Simulation summary

At the rev-vdW-DF2 level, Si2Cl6 adsorbed on Si-terminated IrSi(011) (axes b < a < c) with 19.1 Ir per nm² adsorbed beforehand (periodic surface cell of 1.57 square nanometres) (remark: the surface itself rearranges) shows a shortest bond from adsorbate Cl to surface Ir of 2.55 Å, a longest Cl-Si bond length within the adsorbate of 2.09 Å and a Si-Si bond length within the adsorbate of 2.36 Å.